* hexagonal GaHgGd (P6$_3$/mmc), uniaxially strained by +2% along [1$\bar{1}$00]: PBEsol N(E) within ~0.2 eV of E$_F$ 0.620 states/eV per atom, spin polarization around the Fermi energy -22.75 %, highest spin magnetic moment among all atomic sites 6.895 Bohr magnetons, E$_{strain}$ 3.144 meV atom⁻¹, σ$_{uniaxial}$ (tensile > 0) 2.371 GPa
* TiFe2Al (P4/mmm): LDA lowest zone-center optical phonon frequency (negative if imaginary) 199.9 cm-1
* monoclinic SnS$_2$O$_8$ (C2/m): evGW0@r2SCAN calculated band-gap energy 6.51 eV
* trigonal Al$_2$NbZr$_3$C$_2$ (P$\bar{3}$m1): SevenNet-l3i5 (machine-learned potential) E$_{form}$ -0.64 eV atom⁻¹
* B20 PtAl (P213): LDA N(E) within ~0.2 eV of E$_F$ 0.224 states/eV per atom
* triclinic C$_2$H$_7$N$_3$O$_2$ (P$\bar{1}$): TM (remark: doubtful: it includes the strain energy of another functional's geometry) E$_{form}$ -0.24 eV atom⁻¹
* CuAl2-type iron digermanide, uniaxially strained by +1% along [100]: r²SCAN volume 14.5 Å³ per atom
* cotunnite-type cadmium fluoride: r²SCAN (remark: doubtful) orientationally averaged effective hole mass (harmonic average) 5.352 m_e
* hexagonal Ni$_3$CaSi$_2$ (P6/mmm): BLYP bulk modulus 118 GPa
* tetragonal BiCu$_3$S$_4$ (I$\bar{4}$2m): r²SCAN unit-cell edge length a 5.469 Å, cell parameter along the c axis 10.81 Å, ρ 5.424 g/cm^3, ⟨d$_{NN}$⟩ 2.321 Å
* tetragonal Ag$_2$UGe$_2$ (I4/mmm): HSE06 (remark: doubtful: it includes the strain energy of another functional's geometry) E$_{form}$ -0.30 eV atom⁻¹
* monoclinic Ir$_3$Ba$_2$O$_8$ (C2/m): optB88-vdW (remark: doubtful: the average over energy may be far from the value at the Fermi level itself, and can even change the other way) N(E) within ~0.4 eV of E$_F$ 0.480 states/eV per atom